a-HfO₂ (6.7 OH/nm²), reaction O-H* + ZnEt2 → O-ZnEt* + C2H6 (ZnEt2 = diethylzinc) at a full inhibitor layer of butanethiol (bound by BuSH + OH* → C4H9S* + H2O; 3.3 per nm²), less one molecule per cell,, 1.19 nm² cell, gas at 10 Pa / transition-state theory on ωB97M-V//r2SCAN+rVV10 (remark: not checked against measurements; one patch of a glass that a learned potential made; with estimated vibrations) / log10 of the site-normalised net rate (s⁻¹) at 150 °C, parallel reactions not considered 0.3 / log10 of the site-normalised net rate (s⁻¹) at 250 °C, parallel reactions not considered 0.1 / log10 of the site-normalised net rate (s⁻¹) at 350 °C, parallel reactions not considered 0.0
bare (100) face of TiN, reaction SiC3H9* + Cl* → SiC2H6Cl* + CH3* at a full inhibitor layer of chlorotrimethylsilane (bound by SiMe3Cl → SiC3H9* + Cl*; 2.2 per nm²), 1.78 nm² cell / optB88-vdW//r2SCAN+rVV10 (remark: r2SCAN+rVV10 missed its lab check on layers' densities and losses; the products may lie far above their lowest places) / reaction energy excluding product desorption 0.51 eV
a-SiO₂ (4.1 Si-CH₃/nm²), bis(ethylbenzene)molybdenum adsorbed, 1.45 nm² cell / transition-state theory on HSE06-D3(BJ)//r2SCAN+rVV10 (remark: not checked against measurements; one patch of a glass that a learned potential made; the slab may have a lower form) / Arrhenius desorption activation energy of the intact molecule at 250 °C 0.70 eV / log10 of the rate coefficient for molecular desorption in s⁻¹ at 150 °C 9.5 / log10 of the rate coefficient for molecular desorption in s⁻¹ at 250 °C 11.1 / log10 of the rate coefficient for molecular desorption in s⁻¹ at 350 °C 12.2 / log10 of the rate coefficient for molecular desorption in s⁻¹ at 450 °C 13.0